Simulation summary

monoclinic AlH2SBr3 (P21); r2SCAN+rVV10; volume per atom 23.7 A^3/atom